Sn3C2Ge (P63mc), -0.75% biaxial strain in the (0001) plane by optB88-vdW → calculated band gap 0.00 eV